{"formula": "Hf2N2O", "sg": "C2/m", "case": "+1% biaxial strain in the (001) plane", "xc": "HSE06@PBE", "calculated band gap [eV]": 3.2}
{"formula": "CdHg2Zn2S5", "sg": "R3m", "case": "at 8 GPa", "xc": "r²SCAN", "calculated band gap [eV]": 0.8}
{"formula": "monoclinic In₂AlP₃", "sg": "C2/m, no. 12", "case": "+0.75% biaxial strain parallel to (001)", "xc": "PBEsol", "calculated band gap [eV]": 0.0}
{"formula": "monoclinic Ca₂Au₂Ga₃Al", "sg": "Cm, no. 8", "case": "at a pressure of 8 GPa", "xc": "r²SCAN", "calculated band gap [eV]": 0.0}
{"formula": "rhombohedral NaYIn₂Cl₆", "sg": "R3, no. 146", "xc": "HSE06", "calculated band gap [eV]": 4.7}
{"formula": "hexagonal Ni₈CuAu₃", "sg": "P6̄m2, no. 187", "case": "at a pressure of 1.5 GPa", "xc": "GAM", "calculated band gap [eV]": 0.0}
{"formula": "orthorhombic C₂Cl₄N₃P", "sg": "Cmcm, no. 63", "xc": "M06-2X", "calculated band gap [eV]": 7.6}
{"formula": "rhombohedral carbon dioxide", "sg": "R3̄c, no. 167", "case": "at a pressure of 3 GPa", "xc": "HSE06+D3", "calculated band gap [eV]": 8.6}